Simulation summary

crystal	symmetry	system	theory	volume [Å³/atom]
CsTiF3	Pm-3m	-	PBEsol	15.5
cubic rubidium antimonide	Fm3̄m	pressure: 2 GPa	LDA	34.9
orthorhombic Pt-Ga-Bi compound Pt₂GaBi	Pmmn	-2% (001) biaxial strain	rev-vdW-DF2	20.3
rhombohedral ordered CdSe₀.₅Te₀.₅	R3m	pressure: 3 GPa	vdW-DF-cx	30.0